Compound	System	Method	Remark	Quadrupole coupling C_Q of ²H [MHz]	Field-gradient asymmetry η
amorphous In-Ga oxide (In:Ga = 1:5)	H atom (neighbours Ga at 1.53 Å (which has 3 O); nearest O at 2.37 and 2.40 Å) at interstitial H (charge -1; as H on metal; nearest metals Ga at 1.5 Å, Ga at 2.7 Å, Ga at 2.8 Å, Ga at 2.9 Å and Ga at 3.1 Å)	HSE06 on r²SCAN geometries	such values missed their lab check, which had only other elements; a learned potential made the glass; usually not the lowest form at this charge	0.082	0.05
amorphous In-Ga-Zn-O (In:Ga:Zn = 1:3:2)	H atom (of a hydroxyl; nearest O at 0.977 and 1.84 Å; its O has Zn at 1.94 Å (which has 5 O), In at 2.13 Å (4 O)) at interstitial H (charge -1; as a hydroxyl; nearest metals Zn at 2.3 Å, Zn at 2.4 Å, Ga at 2.6 Å, In at 2.6 Å and In at 3.0 Å)	r2SCAN meta-GGA	such values missed their lab check, which had only other elements; a learned potential made the glass; metals trap two of the electrons, and in HSE06 such forms are almost never as stable as charge +1	0.250	0.07
amorphous In-Ga-Zn-O (In:Ga:Zn = 2:1:2)	H atom (neighbours Zn at 1.62 Å (which has 3 O), In at 2.04 Å (5 O), In at 2.29 Å (3 O); nearest O at 2.62 and 2.84 Å) at an O vacancy holding one H (charge -1; as H on metal; the missing O was bonded to 3 In and 1 Zn; nearest metals In at 1.8 Å, In at 2.2 Å, Zn at 2.2 Å, In at 2.3 Å and Zn at 3.7 Å)	LAK on r²SCAN geometries	such values missed their lab check, which had only other elements; a learned potential made the glass; it may ionize in a larger cell; metals trap two of the electrons, and in HSE06 such forms are almost never as stable as charge +1	0.049	0.76
a-InZnO (In:Zn = 1:1)	H atom (neighbours Zn at 1.60 Å (which has 3 O), Zn at 1.71 Å (3 O); nearest O at 2.83 and 2.91 Å) at an O vacancy holding one H (charge +1; as H on metal; the missing O was bonded to 1 In and 2 Zn; nearest metals Zn at 1.8 Å, Zn at 1.9 Å, In at 2.4 Å, In at 3.4 Å and Zn at 3.5 Å)	r2SCAN meta-GGA	such values missed their lab check, which had only other elements; a learned potential made the glass	0.063	0.50